Calculated properties

ordered TaMoSe2.5Te1.5 (#1), neutral molybdenum vacancy (V_Mo) (site 1 of 2), relative to the pure elements, supercell of 24 atoms | MACE-MPA-0 (machine-learned potential) (remark: doubtful: it includes the strain energy of another functional's geometry) | formation energy 2.97 eV
MnNi14As (#123), neutral oxygen interstitial defect (O_i), relative to the pure elements, supercell of 32 atoms | DFT-PBEsol | formation energy 0.69 eV
ordered Mg0.25Cd0.25Zn0.5Te (#82), neutral cadmium vacancy (V_Cd), relative to the pure elements, supercell of 40 atoms | DFT-PBEsol (remark: doubtful) | formation energy 2.53 eV
ScSeS (#12), neutral scandium-on-selenium antisite defect (Sc_Se), relative to the pure elements, supercell of 36 atoms | PET-OMat-S+D3(BJ) (machine-learned potential) | formation energy -0.89 eV
CsMnO6At (#149), neutral oxygen interstitial (O_i), relative to the pure elements, supercell of 27 atoms | DFT-r2SCAN | formation energy 3.00 eV
ZrSnS2Se2 (#8), neutral sulfur-on-tin antisite defect (S_Sn), relative to the pure elements, supercell of 24 atoms | DFT-PBEsol | formation energy 2.13 eV
NiAgCu2 (#123), neutral copper vacancy (V_Cu), relative to the pure elements, supercell of 32 atoms | MACE-MPA-0 (machine-learned potential) (remark: doubtful: it relaxed to a cell whose proportions differ from the given one's by over 8%) | formation energy 1.08 eV
NiV2F12 (#2), neutral fluorine vacancy (Vac_F) (site 3 of 6), relative to the pure elements, supercell of 45 atoms | rVV10 (remark: doubtful: a label or description may not fit the structure that was computed) | formation energy 3.12 eV
Nb3Mo4 (#160), neutral molybdenum vacancy (V_Mo) (next to 7 Mo and 7 Nb), 28-atom supercell, Mo-rich conditions | DFT-PBEsol (remark: doubtful) | formation energy 4.50 eV
U2PtC2 (I4/mmm), neutral U vacancy, 25-atom cell, from the pure elements | DFT-PBEsol | formation energy 3.80 eV
MgAl2Se4 (I-4), neutral Al vacancy (site 1 of 2), 35-atom cell, from the pure elements | DFT-PBEsol | formation energy 4.93 eV
ordered CdS0.25Se0.75 (#6), neutral selenium vacancy (V_Se) (site 6 of 6), relative to the pure elements, supercell of 32 atoms | DFT-HSE06 | formation energy 3.14 eV
In5Al2PAs6 (I-4m2), neutral In interstitial, 28-atom cell, from the pure elements | PET-OMat-S (machine-learned potential) | formation energy 2.21 eV
Ag2GaSnSe4 (#82), neutral gallium-on-tin antisite defect (Ga_Sn), relative to the pure elements, supercell of 40 atoms | PET-OMat-S (machine-learned potential) | formation energy -0.83 eV
RbMnVBr6 (P312), neutral Br vacancy, 27-atom cell, from the pure elements | DFT-r2SCAN (remark: doubtful: the reference from which the result counts may be unsound) | formation energy 1.21 eV
MgZn5O6 (P2), neutral O vacancy (next to 4 Zn), 24-atom cell, from the pure elements | DFT-r2SCAN | formation energy 4.24 eV